Computed values

| Compound | Space group | Case | Functional | Remark | Result |
|---|---|---|---|---|---|
| surface-hydroxylated bixbyite-structured In2O3(111) bearing 3.4 bridge-bonded OH per nm² | - | N atom (in C8H25HfN4; bonded to 2 C and Hf; one of 2 alike) of reacted Hf(NMe2)4 (turned into C8H25HfN4 (with H from the slab, on In and O)), coverage 0.56 per nm² | r2SCAN on r2SCAN+rVV10 geometries | other products may be lower | Bader charge of N (ground state) -1.28 e; Bader charge of N (with the core hole, counting its charge) -1.19 e; adsorbate's gain of Bader electrons with the core hole (which overstates the charge transfer) 0.19; range of the initial-state N 1s shifts over the like atoms (highest less lowest) 0.11 eV |
| OH- and H-passivated Si(100)-2×1 (one of each per dimer, OH lining one side of the row and H the other) | - | N atom (in C3HCoNO4; bonded to H, O and Co, and to Si of the surface) of reacted Co(CO)3(NO) (turned into C3HCoNO4 (with H from the slab, on Si)), coverage 0.85 per nm² | r2SCAN on r2SCAN+rVV10 geometries | the surface is metastable, as it has a lower form; other products may be lower | Bader charge of N (ground state) -0.94 e |
| HfZrO4 | Pc | La on Zr's site next to N on O's site, polar orthorhombic phase, Hf and Zr in alternate (001) planes, charge +2, on the O site with 2 Hf at 2.04 to 2.13 Å and 1 Zr at 2.17 Å, atom: N with 2 O at 1.47 to 1.48 Å, 2 Hf at 2.12 to 2.28 Å and 1 La at 3.20 Å, part of the defect | DFT-r2SCAN | - | Bader charge of N (ground state) -0.28 e |
| hydroxylated (010) surface of β-Ga2O3 with OH densities of 5.8 nm⁻² (terminal) and 5.8 nm⁻² (bridging) | - | N atom (in C6H18N3Ti; bonded to 2 C and Ti; one of 2 alike) of the adsorbed product of the step O-H* + Ti(NMe2)4 → O-Ti(NMe2)3* + HNMe2, coverage 0.73 per nm² | r2SCAN on r2SCAN+rVV10 geometries | the product may have lower forms | Bader charge of N (ground state) -1.21 e; Bader charge of N (with the core hole, counting its charge) -1.17 e; adsorbate's gain of Bader electrons with the core hole (which overstates the charge transfer) 0.21; range of the initial-state N 1s shifts over the like atoms (highest less lowest) 0.14 eV |
| Si0.5Ge0.5(100), with OH on each dimer's Si and H on its Ge, on alternate sides of the row | - | N atom (in C8H26N4Sn; bonded to 2 C and Sn; accepting an H bond from O) of reacted Sn(NMe2)4 (turned into C8H26N4Sn (with H2 from the slab, on Ge)), coverage 0.82 per nm² | r2SCAN on r2SCAN+rVV10 geometries | one random arrangement of the alloy; other products may be lower | Bader charge of N (ground state) -1.26 e; Bader charge of N (with the core hole, counting its charge) -1.19 e; adsorbate's gain of Bader electrons with the core hole (which overstates the charge transfer) 0.31 |
| gallium(III) nitride | - | aluminum atom occupying a gallium lattice site neighboring a cadmium atom occupying a gallium lattice site, charge -1 | DFT-r2SCAN | - | Bader charge of N (one atom 1.2 Å from the defect's centre) -1.79 e; Bader charge of N (mean over 2 atoms 2.5 Å from the defect's centre) -1.81 e; Bader charge of N (mean over 2 atoms 2.7 Å from the defect's centre) -1.59 e; Bader charge of Ga (one atom 2.7 Å from the defect's centre) 1.61 e; Bader charge of N (one atom 3.3 Å from the defect's centre) -1.80 e; Bader charge of Ga (one atom 3.5 Å from the defect's centre) 1.61 e |
| fluorinated (-111) facet of m-HfO2 (θ_F = 18.3 nm⁻²) | - | N atom (bonded to 2 C and Zr, and to Hf of the surface; one of 2 alike) of intact adsorbed Zr(NMe2)4, coverage 0.76 per nm² | r2SCAN on r2SCAN+rVV10 geometries | the surface is metastable, as it has a lower form; a bond of the surface opens | Bader charge of N (ground state) -1.26 e; Bader charge of N (with the core hole, counting its charge) -1.20 e; adsorbate's gain of Bader electrons with the core hole (which overstates the charge transfer) 0.21; range of the initial-state N 1s shifts over the like atoms (highest less lowest) 0.34 eV |
| TiN(111) with a complete NH monolayer at the would-be N positions | - | surface N atom (bonded to H and 3 Ti, and to Ti of the adsorbate; donating an H bond to I; 0.1 Å above the adsorbate-free surface's top heavy atom; one of 2 alike) beside the adsorbed product of the step N-H* + TiI4 → N-TiI3* + HI, coverage 1.08 per nm² | r2SCAN on r2SCAN+rVV10 geometries | an idealized termination; the product may have lower forms | Bader charge of N (ground state) -1.59 e; Bader charge of N (with the core hole, counting its charge) -1.42 e |
| TiN(001)/monoclinic HfO2(010)/TiN(001) capacitor with excess oxygen (3.7 atoms/nm²) | - | N atom (bonded to 5 Ti at 2.04 to 2.10 Å; 2.3 Å from the defect's centre; 2.2 Å into the electrode from the electrode's outer plane) at a Ti vacancy (in the electrode's outer plane) in a stack | DFT-r2SCAN | one small model of the interface; includes a wider rearrangement of the stack; atoms move off their sites | Bader charge of N (ground state) -1.69 e |
| WSi2 | I4/mmm | N migration by the interstitial mechanism, at the highest saddle for diffusion in three dimensions, N next to 3 Si | DFT-r2SCAN | - | Bader charge of N -2.08 e; Bader volume of N 10.5 Å³ |
| beta-trisilicon tetranitride | - | iridium interstitial, charge +3 | DFT-r2SCAN | - | Bader charge of N (mean over 6 atoms 2.3 Å from the defect's centre) -2.10 e; Bader charge of Si (mean over 6 atoms 2.8 Å from the defect's centre) 3.06 e; Bader charge of N (mean over 3 atoms 3.3 Å from the defect's centre) -2.31 e |
| pristine Mo(110) | - | N atom (bonded to 2 C and Zr) of intact adsorbed Zr(NEtMe)4, coverage 0.65 per nm² | r2SCAN on r2SCAN+rVV10 geometries | the hole is probably overscreened in this small cell; a charge-transfer final state, so the main line may lie higher | Bader charge of N (with the core hole, counting its charge) -1.20 e; adsorbate's gain of Bader electrons with the core hole (which overstates the charge transfer) 0.71 |
| α-cristobalite SiO2(101) with 4.9 single silanols per nm² | - | N atom (in C8H19HfN2O2; bonded to 2 C and Hf; one of 2 alike) of the adsorbed product of the step O-Hf(NEtMe)3* + AcOH → O-Hf(NEtMe)2(OAc)* + HNEtMe (earlier: Hf(NEtMe)4 binds at O-H and loses NEtMe as HNEtMe), coverage 0.61 per nm² | r2SCAN on r2SCAN+rVV10 geometries | the product may have lower forms | Bader charge of N (ground state) -1.30 e; Bader charge of N (with the core hole, counting its charge) -1.20 e; adsorbate's gain of Bader electrons with the core hole (which overstates the charge transfer) 0.11 |
| hydroxylated (0001) surface of wurtzite ZnO with 5.6 bridging OH groups per nm² | - | N atom (in C3H10NOSn; bonded to 2 C and Sn, and to Zn of the surface) of the adsorbed product of the step O-SnMe(NMe2)2* + H2O → O-SnMe(NMe2)(OH)* + HNMe2 (earlier: SnMe(NMe2)3 binds at O-H and loses NMe2 as HNMe2), coverage 0.92 per nm² | r2SCAN on r2SCAN+rVV10 geometries | the slab has an unscreened polarization field; the product may have lower forms | Bader charge of N (ground state) -1.23 e; Bader charge of N (with the core hole, counting its charge) -1.19 e; adsorbate's gain of Bader electrons with the core hole (which overstates the charge transfer) 0.30 |
| vanadium disilicide | P6_222 | nitrogen interstitial, most stable site, N next to 2 Si and 3 V | DFT-r2SCAN | - | Bader charge of N -2.12 e; Bader volume of N 10.5 Å³ |
| hydroxylated anatase TiO2(001) surface (4.7 terminal OH/nm²) | - | N atom (in C6H18N3Zr; bonded to 2 C and Zr) of the adsorbed product of the step O-H* + Zr(NMe2)4 → O-Zr(NMe2)3* + HNMe2, coverage 0.78 per nm² | r2SCAN on r2SCAN+rVV10 geometries | the real surface's full reconstruction is left out; the product may have lower forms | Bader charge of N (ground state) -1.27 e; Bader charge of N (with the core hole, counting its charge) -1.21 e; adsorbate's gain of Bader electrons with the core hole (which overstates the charge transfer) 0.29 |
| aluminium nitride | - | germanium atom occupying an aluminum lattice site neighboring a sulfur atom occupying a nitrogen lattice site, charge -2 | DFT-r2SCAN | - | Bader charge of N (one atom 2.5 Å from the defect's centre) -2.23 e; Bader charge of Al (one atom 2.7 Å from the defect's centre) 2.38 e; Bader charge of N (one atom 2.8 Å from the defect's centre) -2.32 e; Bader charge of N (one atom 2.9 Å from the defect's centre) -2.36 e; Bader charge of Al (one atom 2.9 Å from the defect's centre) 2.40 e; Bader charge of Al (mean over 2 atoms 3.0 Å from the defect's centre) 2.39 e |
| bare, unpassivated (100) MgO | - | N atom (bonded to 2 C and Zr, and to Mg of the surface; N-C 1.46 Å, N-Zr 2.09 Å, N-surface Mg 2.45 Å) of intact adsorbed Zr(NMe2)4, coverage 0.71 per nm² | r2SCAN on r2SCAN+rVV10 geometries | - | Bader charge of N (ground state) -1.32 e; Bader charge of N (with the core hole, counting its charge) -1.22 e; adsorbate's gain of Bader electrons with the core hole (which overstates the charge transfer) 0.14 |
| TaN(100) (cubic, clean, distorted) | - | N atom (bonded to 2 C and Hf) of intact adsorbed Hf(NMe2)4, coverage 0.65 per nm² | r2SCAN on r2SCAN+rVV10 geometries | the thin slab distorts; the surface is metastable, as it has a lower form | Bader charge of N (ground state) -1.27 e |
| hydroxylated monoclinic ZrO2(-111), with 4.5 bridging OH per nm² | - | N atom (bonded to C and N, and to Zr of the surface) of intact adsorbed 1,2,4-triazole, coverage 0.75 per nm² | r2SCAN on r2SCAN+rVV10 geometries | - | Bader charge of N (ground state) -0.82 e; Bader charge of N (with the core hole, counting its charge) -0.81 e; adsorbate's gain of Bader electrons with the core hole (which overstates the charge transfer) 0.13 |
| h-BN | P63/mmc | Mg on B's site next to Si on B's site, at the measured lattice, charge 0 | DFT-r2SCAN | - | Bader charge of N (one atom 1.1 Å from the defect's centre) -2.23 e; Bader charge of N (one atom 2.0 Å from the defect's centre) -2.26 e; Bader charge of N (one atom 2.1 Å from the defect's centre) -2.20 e; Bader charge of B (one atom 2.2 Å from the defect's centre) 2.22 e; Bader charge of B (one atom 2.3 Å from the defect's centre) 2.22 e; Bader charge of N (one atom 2.7 Å from the defect's centre) -2.26 e |
| titanium diboride | P6/mmm | nitrogen hopping between interstitial positions, at the highest saddle for diffusion in three dimensions, N next to 2 B | DFT-r2SCAN | - | Bader charge of N -2.09 e; Bader volume of N 9.3 Å³ |
| pristine Cu(111) | - | N atom (in CH3N; bonded to C, and to 3 Cu of the surface) of the adsorbed product of the step NMe2* → NMe* + CH3* (earlier: NMe2 is adsorbed alone), coverage 1.14 per nm² | r2SCAN on r2SCAN+rVV10 geometries | the product may have lower forms | Bader charge of N (ground state) -1.11 e; Bader charge of N (with the core hole, counting its charge) -1.15 e; adsorbate's gain of Bader electrons with the core hole (which overstates the charge transfer) 0.91 |